DFT results

We ran HSE06 on r2SCAN geometries on cubic diamond (Fd-3m) with 1.56% substitution of C by Ga (dopant density 2.8×10²¹ cm⁻³) (neutral dopants arranged periodically, fixed undoped r2SCAN cell, without spin-orbit interaction) (remark: not checked against measurements) and found that its theoretical undoped host band gap is 5.295 eV.
When P-4m2 GaAlAs2 doped with 1.4×10²¹ cm⁻³ Zn (12.5% of the Al sites) (periodically doped ordered alloy, neutral impurities, r2SCAN cell parameters from before doping, excluding SOC) is calculated with DFT-r2SCAN (remark: not checked against measurements), the theoretical undoped host band gap is 1.448 eV.
We ran HSE06 on r2SCAN+rVV10 geometries on hexagonal MoS2 (2H, P63/mmc) with 6.25% Cl occupancy of the S site (2.3×10²¹ Cl atoms/cm³) (bulk layered crystal, periodic neutral dopants, undoped r2SCAN+rVV10 lattice, site symmetry 3m, no SOC) (remark: not checked against measurements) and found that its theoretical undoped host band gap is 1.489 eV.
When Sb-site-doped AlSb (F-43m) with 5.4×10²⁰ O atoms per cm³ (3.12% of that sublattice) (dopants neutral and periodically arranged, cell fixed at undoped r2SCAN+rVV10, Wyckoff site symmetry 3m, no SOC) is calculated with HSE06 on r2SCAN geometries (remark: not checked against measurements), the theoretical undoped host band gap is 1.739 eV.
When MgZnO2 (Pmc21) with Al on 12.5% of the Zn sites (2.6×10²¹ cm⁻³) (ordered alloy, periodic array of neutral dopants, at the undoped r2SCAN lattice, no spin-orbit coupling) is calculated with LAK on r2SCAN geometries (remark: not checked against measurements), the theoretical undoped host band gap is 2.852 eV.
We ran LAK on r2SCAN geometries on InP (F-43m) at 6.25% Ca occupancy of the In site (1.2×10²¹ Ca atoms per cm³) (ordered doping with neutral centers, lattice parameters constrained to undoped r2SCAN+rVV10 values, excluding spin-orbit coupling) (remark: not checked against measurements) and found that its theoretical undoped host band gap is 1.598 eV.
We ran LAK on r2SCAN geometries on In-site-doped InSb (F-43m) with 4.5×10²⁰ Zn atoms per cm³ (3.12% of that sublattice) (ordered doping with neutral centers, lattice parameters constrained to undoped r2SCAN+rVV10 values, excluding spin-orbit coupling) (remark: not checked against measurements) and found that its theoretical undoped host band gap is 0.349 eV.
When anatase TiO2 (I41/amd) with a 1.56% Ge fraction on the Ti sublattice (4.6×10²⁰ cm⁻³) (neutral dopants arranged periodically, fixed undoped r2SCAN cell, without spin-orbit interaction) is calculated with LAK on r2SCAN geometries (remark: not checked against measurements), the theoretical undoped host band gap is 2.740 eV and the theoretical lowest unoccupied minus highest occupied band energy in the doped supercell over the k-point set is 2.754 eV.
When As-site-doped GaAs (F-43m) with 6.9×10²⁰ Cl atoms per cm³ (3.12% of that sublattice) (neutral dopants in a periodic supercell, undoped r2SCAN lattice parameters, C2v site symmetry, without SOC) is calculated with DFT-r2SCAN (remark: not checked against measurements), the theoretical undoped host band gap is 0.926 eV.
When BP (F-43m) at 3.12% Ge occupancy of the P site (1.3×10²¹ Ge atoms per cm³) (neutral dopants arranged periodically, fixed undoped r2SCAN cell, without spin-orbit interaction) is calculated with DFT-r2SCAN (remark: not checked against measurements), the theoretical undoped host band gap is 1.412 eV.